gaseous Al(vinyl)3⁻, doublet, anion of: trivinylaluminium by ωB97X-D3(BJ) -> Al-C distance (center to ligand) 1.992 Å, C-Al-C angle 113 degrees